HSE06 ΔSCF on r2SCAN+rVV10 geometries run on fluorinated (1̄11) face of monoclinic-phase HfO₂ carrying 18.3 fluorine atoms per square nanometer, F atom (bonded to Hf of the surface) of reacted SF4 (split into F3S (with no bond to the surface) and F (on Hf)), 0.76 nm⁻² coverage (remark: its lab check passed, but had no case like this; the surface is metastable, as it has a lower form; other products may be lower) finished: F 1s core ionization energy (relative to the vacuum level of the surface with no adsorbate, calibrated using one experimental peak) = 691.46 eV
r2SCAN ΔSCF on r2SCAN+rVV10 geometries run on fluorinated wurtzite ZnO(101̄0) with 11.9 F per nm², surface F atom (bonded to Zn, and to Mo of the adsorbate; 0.1 Å below the adsorbate-free surface's top heavy atom) beside intact adsorbed MoO2Cl2, 0.75 nm⁻² coverage (remark: its lab check passed, but had no case like this; the surface is metastable, as it has a lower form; partly dissociated, with a bond stretched by over 18%; at best metastable, as a reacted form is lower; a bond of the surface opens) finished: F 1s core ionization energy (relative to the vacuum level of the surface with no adsorbate, calibrated using one experimental peak) = 691.43 eV